Formula	Case	Method	Remark	Electric quadrupole coupling constant C_Q of the ²H nucleus [MHz]	EFG tensor asymmetry
a-In-Ga-O (cation ratio In:Ga = 1:2)	H atom (neighbours Ga at 1.54 Å (which has 4 O), In at 2.12 Å (4 O); nearest O at 2.13 and 2.60 Å) at an O vacancy with two H 3.5 and 4.1 Å away (charge 0; as two H on metals; the missing O was bonded to 1 In and 2 Ga; the metals nearest to the vacant site are Ga at 2.0 Å, In at 2.0 Å, Ga at 2.3 Å, In at 3.0 Å and In at 3.5 Å)	HSE06 on r2SCAN geometries	such values missed their lab check, which had only other elements; a learned potential made the glass	0.084	0.19